Relaxed structures from a DFT study of Sc on Si's site at the Si core of the Frank partial of vacancy type in SiC (P63mc)

They can include metastable forms and reference structures, such as a clean host or a free molecule. Learned potentials proposed many of the starting structures, and made any amorphous part.

The defect in the perfect supercell (C384ScSi383, charge +1, net moment 1.2 μB), relaxed in r2SCAN:
768
Lattice="15.992 -20.1532 0 15.992 20.1532 0 0 0 12.3107" pbc="T T T"
Si 15.993 -20.124 0.001
Si 17.77 -17.626 0.001
C 17.769 -15.732 -0.001
C 10.661 -13.227 0
C 15.992 -13.223 0
C 21.324 -13.224 -0.001
Si 14.215 -12.594 0
Si 19.546 -12.594 -0.001
C 8.885 -10.703 0
C 14.215 -10.7 0
C 19.546 -10.7 0
Si 10.662 -10.078 0.001
Si 15.992 -10.077 0.001
Si 21.322 -10.077 0.001
C 10.663 -8.19 0
C 15.992 -8.188 0
C 21.322 -8.189 0
Si 7.112 -7.561 -0.001
Si 12.44 -7.558 0.001
Si 17.769 -7.558 0.001
Si 23.098 -7.559 0.001
C 12.441 -5.664 0
C 17.769 -5.664 0
C 23.097 -5.664 0.001
Si 10.665 -5.04 -0.001
Si 15.992 -5.039 0
Si 21.32 -5.04 0
Si 26.649 -5.04 -0.001
C 10.668 -3.152 0
C 15.993 -3.151 0
C 21.32 -3.152 0.001
C 26.645 -3.151 0
Si 3.589 -2.525 0.001
Si 14.217 -2.52 0
Si 19.544 -2.52 0
Si 24.869 -2.519 0.001
C 3.56 -0.624 0.001
C 8.888 -0.626 0
C 14.216 -0.626 0
C 19.544 -0.626 0.001
C 24.873 -0.625 0
Si 5.335 0.001 0.001
Si 10.664 -0.002 0.001
Si 15.992 -0.002 0.001
Si 21.321 -0.001 0.001
Si 26.649 0.001 0
C 5.335 1.89 0
C 10.663 1.887 0
C 15.992 1.886 0
C 21.322 1.887 0
C 26.652 1.888 0
Si 7.111 2.52 0
Si 12.439 2.517 0.001
Si 17.769 2.517 0.001
Si 23.098 2.518 0.001
Si 28.43 2.52 0
C 7.11 4.414 0
C 12.439 4.412 0
C 17.769 4.411 0
C 23.099 4.412 0
C 28.43 4.415 0
Si 5.333 5.041 -0.001
Si 10.662 5.035 0
Si 15.992 5.034 0
Si 21.322 5.035 0
Si 26.653 5.038 -0.001
C 10.661 6.924 0.001
C 15.992 6.923 0
C 21.323 6.923 0
Si 8.884 7.556 0
Si 14.215 7.553 0
Si 19.546 7.554 0
Si 24.877 7.556 0
C 14.215 9.447 0
C 19.547 9.448 0
C 8.883 9.45 0
Si 10.66 10.073 0.001
Si 15.993 10.069 0
C 10.659 11.962 0
Si 12.436 12.59 0
Si 17.772 12.59 0
C 12.436 14.487 -0.001
C 17.771 14.487 -0.001
Si 15.103 -17.625 1.539
C 15.102 -15.732 1.539
Si 13.326 -15.112 1.538
Si 18.659 -15.112 1.538
C 13.326 -13.225 1.539
C 18.658 -13.224 1.539
Si 11.549 -12.595 1.538
Si 16.88 -12.594 1.538
C 11.55 -10.701 1.539
C 16.88 -10.7 1.539
C 22.211 -10.701 1.539
Si 7.997 -10.08 1.539
Si 13.327 -10.077 1.54
Si 18.657 -10.077 1.54
C 7.999 -8.192 1.539
C 13.327 -8.189 1.539
C 18.657 -8.189 1.539
C 23.987 -8.19 1.539
Si 9.776 -7.559 1.539
Si 15.104 -7.558 1.539
Si 20.433 -7.558 1.54
Si 25.763 -7.56 1.539
C 9.778 -5.665 1.539
C 15.105 -5.664 1.539
C 20.433 -5.664 1.539
C 25.762 -5.665 1.539
Si 8.002 -5.041 1.538
Si 13.328 -5.04 1.538
Si 18.656 -5.04 1.539
Si 23.985 -5.04 1.539
C 2.854 -3.214 1.539
C 8.008 -3.153 1.539
C 13.329 -3.152 1.539
C 18.656 -3.152 1.539
C 23.983 -3.152 1.539
C 29.315 -3.15 1.539
Si 6.232 -2.522 1.538
Si 11.554 -2.52 1.539
Si 16.88 -2.52 1.539
Si 22.207 -2.52 1.539
Si 27.532 -2.518 1.539
C 6.224 -0.626 1.539
C 11.552 -0.626 1.539
C 16.88 -0.626 1.539
C 22.209 -0.626 1.539
C 27.538 -0.625 1.539
C 0.887 -0.457 1.539
Si 2.667 0.024 1.539
Si 7.999 -0.001 1.54
Si 13.328 -0.002 1.54
Si 18.657 -0.002 1.54
Si 23.985 -0.001 1.54
Si 29.316 0 1.539
C 2.683 1.914 1.539
C 7.999 1.887 1.539
C 13.328 1.886 1.539
C 18.657 1.886 1.539
C 23.987 1.887 1.539
C 29.318 1.889 1.539
Si 4.451 2.532 1.539
Si 9.775 2.518 1.539
Si 15.104 2.517 1.539
Si 20.434 2.518 1.539
Si 25.764 2.519 1.539
C 4.449 4.424 1.539
C 9.774 4.412 1.539
C 15.104 4.411 1.539
C 20.434 4.412 1.539
C 25.765 4.413 1.539
Si 7.997 5.037 1.538
Si 13.327 5.035 1.538
Si 18.657 5.035 1.538
Si 23.988 5.036 1.538
C 7.996 6.926 1.539
C 13.326 6.923 1.539
C 18.658 6.923 1.539
C 23.988 6.924 1.539
Si 6.219 7.558 1.539
Si 11.549 7.554 1.539
Si 16.881 7.553 1.538
Si 22.212 7.554 1.538
C 11.549 9.449 1.539
C 16.881 9.447 1.539
C 22.212 9.448 1.539
Si 7.995 10.075 1.54
Si 13.326 10.071 1.539
Si 18.659 10.071 1.539
C 13.325 11.96 1.539
C 18.661 11.959 1.539
Si 15.102 12.587 1.539
Si 20.447 12.58 1.539
C 15.103 14.487 1.538
C 20.461 14.46 1.538
Si 13.324 15.112 1.539
Si 18.693 15.101 1.538
Sc 16.843 17.59 1.541
Si 15.993 -20.123 3.077
C 15.983 -18.237 3.093
Si 17.77 -17.626 3.077
C 17.769 -15.732 3.078
Si 15.991 -15.111 3.079
C 10.661 -13.227 3.078
C 15.992 -13.223 3.078
C 21.324 -13.224 3.079
Si 14.215 -12.594 3.077
Si 19.546 -12.594 3.078
C 8.885 -10.703 3.078
C 14.215 -10.7 3.078
C 19.546 -10.7 3.078
Si 10.662 -10.078 3.078
Si 15.992 -10.077 3.078
Si 21.322 -10.077 3.079
C 10.663 -8.19 3.078
C 15.992 -8.189 3.078
C 21.322 -8.189 3.078
Si 7.112 -7.562 3.079
Si 12.44 -7.558 3.078
Si 17.769 -7.558 3.078
Si 23.098 -7.559 3.078
C 7.118 -5.668 3.079
C 12.441 -5.664 3.078
C 17.769 -5.664 3.078
C 23.097 -5.664 3.078
Si 5.343 -5.042 3.078
Si 10.665 -5.04 3.078
Si 15.992 -5.039 3.077
Si 21.32 -5.04 3.077
Si 26.649 -5.04 3.078
C 5.369 -3.154 3.094
C 10.668 -3.152 3.078
C 15.993 -3.152 3.078
C 21.32 -3.152 3.078
C 26.645 -3.151 3.078
Si 3.591 -2.525 3.075
Si 8.892 -2.52 3.079
Si 14.217 -2.52 3.077
Si 19.544 -2.52 3.077
Si 24.869 -2.519 3.077
C 3.56 -0.624 3.076
C 8.888 -0.626 3.078
C 14.216 -0.626 3.078
C 19.544 -0.626 3.078
C 24.873 -0.625 3.078
C 30.204 -0.623 3.082
Si 5.335 0 3.078
Si 10.664 -0.002 3.079
Si 15.992 -0.002 3.078
Si 21.321 -0.001 3.078
Si 26.649 0 3.079
C 5.335 1.89 3.078
C 10.663 1.887 3.078
C 15.992 1.886 3.078
C 21.322 1.886 3.078
C 26.652 1.888 3.078
Si 7.111 2.519 3.079
Si 12.439 2.517 3.078
Si 17.769 2.517 3.078
Si 23.098 2.518 3.078
Si 28.43 2.52 3.078
C 7.11 4.414 3.078
C 12.439 4.411 3.078
C 17.769 4.411 3.078
C 23.099 4.412 3.078
C 28.43 4.415 3.078
Si 5.333 5.041 3.078
Si 10.662 5.035 3.077
Si 15.992 5.034 3.077
Si 21.322 5.035 3.077
Si 26.653 5.038 3.077
C 10.661 6.924 3.078
C 15.992 6.923 3.078
C 21.323 6.923 3.078
Si 8.884 7.556 3.078
Si 14.215 7.553 3.077
Si 19.546 7.554 3.078
Si 24.877 7.556 3.077
C 14.215 9.447 3.078
C 19.547 9.448 3.078
C 8.883 9.45 3.078
Si 10.66 10.072 3.079
Si 15.993 10.069 3.078
Si 21.326 10.069 3.08
C 10.659 11.962 3.078
C 15.991 11.959 3.079
C 21.328 11.955 3.081
Si 12.435 12.59 3.078
Si 17.773 12.59 3.078
C 12.435 14.487 3.079
C 17.771 14.487 3.077
Si 15.979 15.072 3.107
Si 14.173 17.636 3.109
C 15.863 16.913 3.306
Si 15.099 -17.619 4.623
C 15.1 -15.728 4.621
Si 13.324 -15.111 4.617
Si 18.658 -15.113 4.616
C 13.325 -13.224 4.617
C 18.658 -13.225 4.617
Si 11.549 -12.595 4.616
Si 16.881 -12.594 4.616
C 11.55 -10.701 4.617
C 16.881 -10.7 4.617
C 22.211 -10.701 4.617
Si 7.998 -10.08 4.618
Si 13.327 -10.077 4.617
Si 18.657 -10.077 4.617
C 7.999 -8.192 4.618
C 13.328 -8.189 4.617
C 18.657 -8.189 4.617
C 23.986 -8.19 4.617
Si 9.776 -7.559 4.618
Si 15.104 -7.558 4.617
Si 20.433 -7.558 4.617
Si 25.762 -7.56 4.617
C 9.778 -5.665 4.618
C 15.105 -5.664 4.617
C 20.433 -5.664 4.616
C 25.761 -5.665 4.616
Si 8.003 -5.04 4.618
Si 13.329 -5.04 4.616
Si 18.656 -5.04 4.616
Si 23.983 -5.04 4.616
C 8.012 -3.152 4.622
C 13.33 -3.151 4.617
C 18.656 -3.152 4.616
C 23.982 -3.152 4.616
C 29.278 -3.158 4.643
C 2.671 -3.15 4.617
Si 6.239 -2.519 4.623
Si 11.554 -2.52 4.617
Si 16.88 -2.52 4.616
Si 22.206 -2.52 4.616
Si 27.515 -2.518 4.625
C 0.888 -0.621 4.62
C 6.226 -0.624 4.618
C 11.552 -0.626 4.617
C 16.88 -0.626 4.617
C 22.208 -0.626 4.617
C 27.535 -0.624 4.619
Si 2.67 -0.001 4.615
Si 8.001 0 4.618
Si 13.328 -0.002 4.617
Si 18.656 -0.002 4.617
Si 23.984 -0.001 4.617
Si 29.314 0.003 4.62
C 2.666 1.889 4.616
C 7.999 1.888 4.617
C 13.328 1.886 4.617
C 18.657 1.886 4.617
C 23.986 1.887 4.617
C 29.315 1.891 4.619
Si 4.444 2.52 4.616
Si 9.775 2.518 4.617
Si 15.104 2.517 4.617
Si 20.434 2.518 4.617
Si 25.763 2.519 4.617
C 4.443 4.415 4.616
C 9.774 4.412 4.617
C 15.104 4.411 4.616
C 20.434 4.412 4.616
C 25.764 4.413 4.616
Si 7.997 5.037 4.616
Si 13.327 5.035 4.616
Si 18.657 5.035 4.616
Si 23.987 5.036 4.616
C 7.996 6.925 4.617
C 13.326 6.923 4.617
C 18.658 6.923 4.617
C 23.988 6.924 4.617
Si 6.219 7.558 4.617
Si 11.548 7.553 4.616
Si 16.881 7.552 4.616
Si 22.212 7.554 4.617
C 11.547 9.447 4.617
C 16.881 9.447 4.616
C 22.213 9.447 4.618
Si 7.995 10.074 4.617
Si 13.323 10.066 4.617
Si 18.659 10.071 4.617
C 13.319 11.953 4.618
C 18.659 11.96 4.617
Si 15.096 12.571 4.626
Si 20.437 12.592 4.617
C 15.084 14.454 4.643
C 20.437 14.488 4.616
Si 13.314 15.106 4.624
Si 18.66 15.114 4.616
Si 16.885 17.639 4.655
Si 15.991 -20.148 6.156
C 15.99 -18.261 6.157
Si 17.769 -17.632 6.155
C 17.768 -15.738 6.155
Si 15.991 -15.11 6.156
C 10.661 -13.227 6.155
C 15.993 -13.223 6.156
C 21.323 -13.227 6.156
Si 14.215 -12.594 6.155
Si 19.546 -12.595 6.155
C 8.885 -10.703 6.156
C 14.215 -10.7 6.156
C 19.545 -10.701 6.156
Si 10.662 -10.078 6.156
Si 15.992 -10.076 6.156
Si 21.322 -10.078 6.156
C 10.663 -8.19 6.156
C 15.992 -8.188 6.155
C 21.321 -8.189 6.155
Si 7.11 -7.559 6.156
Si 12.44 -7.558 6.156
Si 17.769 -7.558 6.156
Si 23.097 -7.559 6.156
C 7.111 -5.665 6.155
C 12.441 -5.664 6.156
C 17.769 -5.663 6.155
C 23.096 -5.665 6.155
Si 5.334 -5.039 6.154
Si 10.665 -5.04 6.156
Si 15.993 -5.039 6.155
Si 21.319 -5.04 6.155
Si 26.643 -5.042 6.157
C 5.339 -3.151 6.157
C 10.669 -3.152 6.157
C 15.993 -3.151 6.155
C 21.318 -3.151 6.155
C 26.634 -3.153 6.162
Si 3.563 -2.518 6.155
Si 8.895 -2.519 6.158
Si 14.217 -2.52 6.155
Si 19.543 -2.52 6.155
Si 24.862 -2.519 6.158
C 3.558 -0.624 6.156
C 8.889 -0.625 6.156
C 14.216 -0.626 6.156
C 19.544 -0.626 6.155
C 24.871 -0.625 6.156
C 30.205 -0.625 6.157
Si 5.335 0 6.156
Si 10.665 -0.001 6.156
Si 15.993 -0.002 6.156
Si 21.32 -0.001 6.156
Si 26.648 0.001 6.157
C 5.332 1.888 6.155
C 10.663 1.887 6.156
C 15.992 1.886 6.155
C 21.321 1.886 6.155
C 26.65 1.888 6.156
Si 7.109 2.519 6.156
Si 12.44 2.517 6.156
Si 17.769 2.517 6.156
Si 23.098 2.519 6.156
Si 28.427 2.521 6.157
C 7.108 4.413 6.155
C 12.439 4.411 6.155
C 17.769 4.411 6.155
C 23.099 4.412 6.155
C 28.428 4.415 6.156
Si 5.331 5.038 6.155
Si 10.662 5.035 6.155
Si 15.992 5.034 6.155
Si 21.322 5.035 6.155
Si 26.652 5.038 6.155
C 10.661 6.923 6.156
C 15.992 6.922 6.155
C 21.323 6.923 6.156
Si 8.884 7.555 6.155
Si 14.215 7.552 6.155
Si 19.546 7.554 6.155
Si 24.876 7.556 6.155
C 8.883 9.45 6.156
C 14.215 9.446 6.156
C 19.547 9.448 6.155
Si 10.659 10.071 6.156
Si 15.994 10.065 6.157
Si 21.324 10.073 6.156
C 10.657 11.96 6.156
C 15.994 11.952 6.159
C 21.325 11.962 6.156
Si 12.432 12.587 6.157
Si 17.77 12.591 6.156
C 12.427 14.482 6.16
C 17.768 14.487 6.155
Si 15.99 15.104 6.161
C 15.981 16.994 6.186
Si 14.204 17.635 6.162
Si 15.102 -17.63 7.695
C 15.102 -15.736 7.694
Si 13.325 -15.113 7.694
Si 18.657 -15.114 7.694
C 13.326 -13.226 7.694
C 18.658 -13.226 7.694
Si 11.55 -12.596 7.694
Si 16.881 -12.593 7.694
C 11.55 -10.702 7.694
C 16.881 -10.699 7.695
C 22.21 -10.702 7.695
Si 7.997 -10.079 7.695
Si 13.327 -10.077 7.695
Si 18.657 -10.076 7.695
C 7.998 -8.19 7.694
C 13.328 -8.189 7.694
C 18.657 -8.188 7.694
C 23.984 -8.191 7.694
Si 9.775 -7.558 7.695
Si 15.104 -7.558 7.695
Si 20.433 -7.558 7.695
Si 25.76 -7.562 7.695
C 9.776 -5.664 7.694
C 15.105 -5.664 7.694
C 20.433 -5.664 7.694
C 25.756 -5.667 7.694
Si 8 -5.039 7.693
Si 13.329 -5.04 7.694
Si 18.656 -5.039 7.694
Si 23.98 -5.041 7.694
C 8.003 -3.151 7.694
C 13.331 -3.152 7.695
C 18.656 -3.151 7.695
C 23.976 -3.152 7.695
C 29.305 -3.155 7.694
C 2.671 -3.15 7.694
Si 6.226 -2.519 7.694
Si 11.556 -2.52 7.694
Si 16.88 -2.52 7.694
Si 22.202 -2.52 7.694
Si 27.528 -2.519 7.694
C 0.89 -0.621 7.694
C 6.223 -0.625 7.694
C 11.553 -0.626 7.695
C 16.88 -0.626 7.695
C 22.207 -0.626 7.695
C 27.537 -0.625 7.695
Si 2.67 0.002 7.695
Si 8 -0.001 7.695
Si 13.329 -0.002 7.695
Si 18.656 -0.002 7.695
Si 23.983 0 7.695
Si 29.315 0.001 7.695
C 2.666 1.89 7.694
C 7.998 1.887 7.694
C 13.328 1.886 7.694
C 18.657 1.886 7.694
C 23.985 1.888 7.694
C 29.316 1.889 7.694
Si 4.444 2.52 7.695
Si 9.774 2.518 7.695
Si 15.104 2.517 7.695
Si 20.434 2.517 7.695
Si 25.762 2.52 7.695
C 4.442 4.414 7.694
C 9.773 4.412 7.694
C 15.104 4.411 7.694
C 20.434 4.411 7.694
C 25.763 4.414 7.694
Si 7.996 5.037 7.694
Si 13.327 5.034 7.694
Si 18.658 5.034 7.694
Si 23.987 5.037 7.694
C 7.996 6.925 7.694
C 13.326 6.922 7.694
C 18.658 6.922 7.694
C 23.988 6.925 7.694
Si 6.219 7.557 7.694
Si 11.549 7.553 7.694
Si 16.882 7.551 7.694
Si 22.211 7.555 7.694
C 11.548 9.448 7.695
C 16.883 9.443 7.694
C 22.212 9.45 7.694
Si 7.994 10.074 7.695
Si 13.325 10.068 7.695
Si 18.659 10.072 7.695
C 13.323 11.957 7.694
C 18.659 11.961 7.694
Si 15.101 12.584 7.694
Si 20.436 12.594 7.694
C 15.096 14.479 7.694
C 20.436 14.489 7.694
Si 13.319 15.109 7.694
Si 18.659 15.113 7.693
Si 16.891 17.641 7.694
Si 15.991 -20.148 9.233
C 15.99 -18.261 9.231
Si 17.769 -17.632 9.234
C 17.768 -15.737 9.233
Si 15.991 -15.11 9.231
C 10.661 -13.227 9.233
C 15.993 -13.223 9.232
C 21.323 -13.227 9.233
Si 14.215 -12.594 9.232
Si 19.546 -12.595 9.232
C 8.885 -10.703 9.233
C 14.215 -10.7 9.233
C 19.546 -10.701 9.233
Si 10.662 -10.078 9.233
Si 15.992 -10.076 9.234
Si 21.322 -10.078 9.234
C 10.663 -8.19 9.232
C 15.992 -8.188 9.233
C 21.321 -8.189 9.233
Si 7.11 -7.559 9.233
Si 12.44 -7.558 9.233
Si 17.769 -7.558 9.234
Si 23.097 -7.559 9.234
C 7.111 -5.665 9.232
C 12.441 -5.664 9.233
C 17.769 -5.663 9.233
C 23.096 -5.665 9.234
Si 5.334 -5.039 9.232
Si 10.665 -5.04 9.232
Si 15.993 -5.039 9.233
Si 21.319 -5.04 9.233
Si 26.643 -5.042 9.231
C 5.339 -3.151 9.231
C 10.669 -3.152 9.232
C 15.993 -3.151 9.233
C 21.318 -3.152 9.234
C 26.635 -3.153 9.227
Si 3.563 -2.518 9.232
Si 8.894 -2.519 9.23
Si 14.218 -2.52 9.233
Si 19.543 -2.52 9.233
Si 24.863 -2.519 9.231
C 3.558 -0.624 9.232
C 8.889 -0.625 9.232
C 14.216 -0.626 9.233
C 19.544 -0.626 9.234
C 24.871 -0.625 9.233
C 30.205 -0.625 9.232
Si 5.335 0 9.233
Si 10.665 -0.001 9.233
Si 15.993 -0.002 9.234
Si 21.32 -0.001 9.234
Si 26.648 0.001 9.233
C 5.332 1.889 9.233
C 10.663 1.887 9.233
C 15.992 1.886 9.233
C 21.321 1.886 9.233
C 26.65 1.888 9.232
Si 7.109 2.519 9.234
Si 12.44 2.517 9.233
Si 17.769 2.517 9.234
Si 23.098 2.519 9.234
Si 28.427 2.521 9.233
C 7.108 4.413 9.233
C 12.439 4.411 9.233
C 17.769 4.411 9.233
C 23.099 4.412 9.233
C 28.428 4.415 9.232
Si 5.331 5.038 9.233
Si 10.662 5.035 9.232
Si 15.992 5.034 9.233
Si 21.322 5.035 9.232
Si 26.652 5.038 9.232
C 10.661 6.923 9.233
C 15.992 6.922 9.233
C 21.323 6.923 9.233
Si 8.884 7.555 9.233
Si 14.215 7.552 9.233
Si 19.546 7.554 9.233
Si 24.876 7.556 9.232
C 8.883 9.45 9.233
C 14.215 9.446 9.233
C 19.547 9.449 9.233
Si 10.659 10.071 9.233
Si 15.994 10.065 9.232
Si 21.324 10.073 9.233
C 10.657 11.96 9.233
C 15.994 11.951 9.229
C 21.324 11.962 9.232
Si 12.433 12.587 9.232
Si 17.77 12.591 9.233
C 12.427 14.482 9.229
C 17.768 14.487 9.232
Si 15.99 15.105 9.226
C 15.982 16.994 9.2
Si 14.204 17.635 9.226
C 29.279 -3.157 10.746
C 15.085 14.455 10.746
Si 16.883 17.638 10.734
Si 15.099 -17.619 10.766
C 15.1 -15.728 10.767
Si 13.324 -15.111 10.77
Si 18.658 -15.113 10.771
C 13.325 -13.224 10.772
C 18.658 -13.225 10.771
Si 11.549 -12.595 10.771
Si 16.881 -12.594 10.771
C 11.55 -10.701 10.772
C 16.881 -10.7 10.772
C 22.211 -10.701 10.772
Si 7.998 -10.08 10.772
Si 13.327 -10.077 10.772
Si 18.657 -10.077 10.773
C 7.999 -8.192 10.771
C 13.328 -8.189 10.772
C 18.657 -8.189 10.772
C 23.986 -8.19 10.772
Si 9.776 -7.559 10.772
Si 15.104 -7.558 10.772
Si 20.433 -7.558 10.773
Si 25.762 -7.56 10.773
C 9.778 -5.665 10.771
C 15.105 -5.664 10.772
C 20.433 -5.664 10.773
C 25.761 -5.665 10.772
Si 8.003 -5.04 10.769
Si 13.329 -5.04 10.771
Si 18.656 -5.04 10.772
Si 23.983 -5.04 10.772
C 8.012 -3.152 10.766
C 13.33 -3.151 10.772
C 18.656 -3.152 10.773
C 23.982 -3.152 10.773
C 2.671 -3.15 10.77
Si 6.238 -2.519 10.764
Si 11.554 -2.52 10.771
Si 16.88 -2.52 10.772
Si 22.206 -2.52 10.772
Si 27.516 -2.518 10.763
C 0.887 -0.621 10.769
C 6.225 -0.624 10.77
C 11.552 -0.626 10.772
C 16.88 -0.626 10.772
C 22.208 -0.626 10.772
C 27.535 -0.624 10.77
Si 2.67 -0.001 10.774
Si 8.001 0 10.772
Si 13.328 -0.002 10.773
Si 18.657 -0.002 10.773
Si 23.985 -0.001 10.773
Si 29.315 0.003 10.77
C 2.666 1.889 10.772
C 7.999 1.888 10.771
C 13.328 1.886 10.772
C 18.657 1.886 10.772
C 23.986 1.887 10.772
C 29.315 1.891 10.769
Si 4.444 2.52 10.773
Si 9.775 2.518 10.772
Si 15.104 2.517 10.773
Si 20.434 2.518 10.773
Si 25.763 2.519 10.772
C 4.443 4.415 10.772
C 9.774 4.413 10.772
C 15.104 4.411 10.772
C 20.434 4.412 10.772
C 25.764 4.413 10.772
Si 7.997 5.037 10.771
Si 13.327 5.035 10.771
Si 18.657 5.035 10.771
Si 23.987 5.037 10.771
C 7.996 6.926 10.772
C 13.326 6.923 10.772
C 18.658 6.923 10.772
C 23.988 6.924 10.772
Si 6.219 7.558 10.771
Si 11.548 7.553 10.772
Si 16.881 7.553 10.772
Si 22.212 7.554 10.771
C 11.547 9.447 10.772
C 16.881 9.447 10.772
C 22.213 9.448 10.77
Si 7.995 10.074 10.773
Si 13.323 10.066 10.772
Si 18.659 10.071 10.772
C 13.319 11.953 10.771
C 18.659 11.96 10.771
Si 15.097 12.571 10.763
Si 20.437 12.593 10.772
C 20.437 14.488 10.772
Si 13.315 15.106 10.764
Si 18.66 15.115 10.771
C 15.866 16.915 12.087
C 15.983 -18.237 12.296
Si 15.991 -15.111 12.309
C 7.117 -5.668 12.308
Si 5.342 -5.042 12.309
C 5.368 -3.154 12.294
Si 8.892 -2.52 12.309
C 30.204 -0.622 12.307
Si 21.326 10.07 12.309
C 15.991 11.959 12.309
C 21.328 11.955 12.307
Si 15.979 15.075 12.28
Si 14.175 17.636 12.28
